Calculated properties

Tc on Hf's site in monoclinic HfO2 in P21/c (charge +1, spin 1, about C1 symmetry, nucleus: O with 1 Tc at 1.93 Å and 2 Hf at 2.14 to 2.20 Å, 1.93 Å from the atom with the most spin) was studied in r2SCAN on HSE06 geometries (remark: in a test radical the isotropic part was over 25% off the all-electron value), where its Fermi contact hyperfine coupling a_iso of ¹⁷O equals -7.66 MHz and its uniaxial hyperfine constant b of the oxygen-17 nucleus (A∥ = a + 2b) equals -5.26 MHz.
Within DD-PBE0 on HSE06 geometries, Ga_{Al}–La_{Al} in sapphire (Al₂O₃) (charge -1, spin 1/2, about C1 symmetry, nucleus: O with 2 Al at 1.79 to 1.90 Å, 1 Ga at 2.12 Å and 1 La at 2.13 Å, 2.12 Å from the atom with the most spin) (remark: this charge is never the stable one) is found to have a Fermi contact hyperfine coupling a_iso of ¹⁷O of -40.7 MHz, a uniaxial hyperfine constant b of the oxygen-17 nucleus (A∥ = a + 2b) of -6.98 MHz, a ¹⁷O nuclear quadrupole coupling e²Qq/h of 3.75 MHz and a Voronoi atomic spin population ρ of 0.046 electrons.
Within r2SCAN on HSE06 geometries, Hf_{Zr}–Ti_{Zr} in monoclinic ZrO₂ (charge -1, spin 1/2, about C1 symmetry, nucleus: O with 3 Zr at 2.14 to 2.25 Å and 1 Ti at 2.20 Å, 2.2 Å from the atom with the most spin) (remark: in a test radical the isotropic part was over 25% off the all-electron value) is found to have a Fermi contact hyperfine coupling a_iso of ¹⁷O of 1.07 MHz and a uniaxial hyperfine constant b of the oxygen-17 nucleus (A∥ = a + 2b) of -1.49 MHz.